Simulation summary

Calculations on lithium magnesium borate (LiMgBO3) in C2/c with r2SCAN yield a net magnetization of 0.00 μB/atom.
Calculations on Li5Al6H4 in P-3m1 (wavelength: 633, thickness: 10) with r²SCAN+rVV10, for the best-conducting or the mean polarisation yield an energy ħω_pl of the lowest plasma resonance (highest-conductivity or mean polarisation) of 15.23 eV.
With r²SCAN+rVV10, we obtain for Ba2SrHg2 in I4/mmm a solar absorption efficiency of a flat surface of 38 %, a negative of the ratio of the real to the imaginary part of the permittivity at 555 nm of 0.60, a R at 555 nm of 58 %, a light transmittance τv of a layer of thickness 10 nm under daylight illumination of 38 %, a polarised reflectance contrast ΔR at 555 nm of 1 points and a ratio of the two largest principal plasma energies (smaller/larger) of 1.
With r2SCAN, we obtain for barium hydroxychloride (Ba(OH)Cl) in P6_3mc a maximum longitudinal piezoelectric constant e33 of 0.19 C/m², a hydrostatic charge constant (dh) of 0.3 pC/N, a max. k_t² of 1.5 %, a minimum principal converse piezoelectric coefficient d with the field along the polar axis of -1.9 pC/N, a largest transverse piezoelectric stress coefficient e31,f of a film clamped in plane of 0.30 C/m² and a highest thin-film figure of merit for energy harvesting (e31,f²/ε) of 1.4 GPa.
Calculations on TlBi in Cmcm with r²SCAN+rVV10 yield a volume of 33.6 Å³/atom.
With HSE06, we obtain for SrU2O7 in R-3m a calculated minimum direct band gap of 3.50 eV.
Calculations on BaMo3Te3 in P6_3/m with r²SCAN+rVV10 yield a volume of 25.9 Å³/atom.
Calculations on Hf3N2S in P-6m2 with phonons alone in PBEsol, at 300 K yield an electron λ_mfp(300 K) of 11.5 nm.
Calculations on ZnBe4Se5 in I-4m2 with r2SCAN yield a volume of 18.2 Å³/atom.
Calculations on Bi3Te2Cl10 in P-1 with r²SCAN+rVV10 yield a min. optical phonon freq. of 20 1/cm and a highest optical phonon frequency for q → 0 including the nonanalytic term of 312 1/cm.
With PBEsol with the coupling to phonons, we obtain for CaPtGa2 in Cmcm a linear specific heat coefficient of 6.17 mJ/(mol K²).
Calculations on sodium tetrafluoroaluminate (NaAlF4) in I4_1/a with a learned potential, harmonic, on a structure that the potential relaxed and DFT didn't yield a minimum optical mode frequency at Γ from a machine-learning force field (MLFF, imaginary modes negative) of 73 1/cm, a MLIP highest zone-center phonon frequency without the non-analytical correction of 796 1/cm, a lowest phonon frequency at cell-doubling wavevectors from a machine-learning potential (negative if imaginary) of 60 1/cm, an imaginary soft-mode frequency from an ML potential (most negative value, 0 if none) of 0 1/cm, a maximum phonon frequency (machine-learning potential) of 854 1/cm and a ⟨ωph⟩ (ML potential) of 336 1/cm.